cubic calcium stannate / r2SCAN meta-GGA / theoretical E_gap: 2.60 eV [experimental value: CaSnO3 (orthorhombic perovskite): band gap = 4.4 eV]
Zn6HfO8 in Fm-3m / optPBE-vdW (remark: without LO-TO splitting) / ω_max(Γ): 622 1/cm